DFT results

Formula & Case & Method & Remark & Result \\
\hline
α-cristobalite SiO2(101) with 4.9 single silanols per nm² & etch step (*CH2)(*O)2SiF + H(g) → (*CH2)(*O)SiHF + *O• (H• breaking the Si-O back bond, from the Si side; CH2 in place of one of the site's O neighbours), 1.63 nm² cell & transition-state theory on HSE06-D3(BJ)//r²SCAN+rVV10 & this method missed its lab check on barriers; a lower path may exist; semilocal DFT tends to lower or remove radicals' barriers; the saddle may be that of another motion & log10(r/s⁻¹) for barrier crossing per vacant site from the gas at 1 Torr and 25 °C -32.7; log10(r/s⁻¹) for barrier crossing per vacant site from the gas at 1 Torr and 250 °C -16.5; log10(r/s⁻¹) for barrier crossing per vacant site from the gas at 1 Torr and 600 °C -8.0 \\
Ge(111) with one F on each top Ge atom & etch step (*Ge)2GeF2 + HCl(g) → (*Ge)GeClF2 + *GeH (HCl breaking the Ge-Ge back bond; once the site has reacted with 1 F2), A = 1.25 nm² per surface cell & transition-state theory on r²SCAN+rVV10 & this method missed its lab check on barriers; an adsorbed atom starts beneath the surface; other bonds change too & log10(rate/s⁻¹) per free site, from the gas at 1 Torr and 25 °C -13.3; log10(rate/s⁻¹) per free site, from the gas at 1 Torr and 250 °C -6.0; log10(rate/s⁻¹) per free site, from the gas at 1 Torr and 600 °C -2.0; log10(k/s⁻¹) from the adsorbed state at 25 °C -7.6; log10(k/s⁻¹) from the adsorbed state at 250 °C 1.2 \\